Calculated properties

r²SCAN+rVV10 predicts that PdZr₂Se₂S₄ (C2/m) has a theoretical density of 4.88 g cm⁻³, a ΔE vs. competing phases of 203 meV/atom, a cohesive energy of the solid of 4.89 eV per atom and a density of states at the Fermi level of 0.37 per eV per atom.
r²SCAN gives ZrNiPt₂ (Cmcm) a theoretical density of 14.72 g cm⁻³, a ΔE vs. competing phases of -21 meV/atom, a cohesive energy of the solid of 6.36 eV per atom and a density of states at the Fermi level of 0.13 per eV per atom.
r²SCAN gives MgPd₆BBi (P4₂/mmc) a theoretical density of 10.52 g cm⁻³, a cohesive energy of the solid of 4.27 eV per atom and a density of states at the Fermi level of 0.44 per eV per atom.
r²SCAN predicts that Pd₂Cd₅Ga (I4/mcm) has a theoretical density of 9.35 g cm⁻³, a cohesive energy of the solid of 2.24 eV per atom and a density of states at the Fermi level of 0.272 per eV per atom.